DFT results

formula  space group  theory  remark  energy of mixing from TiRh8 and TiAu8 in the I4/mmm structure [meV/atom]
TiRh6Au2  Immm  DFT (LDA)  doubtful: it includes the strain energy of another functional's geometry  40.26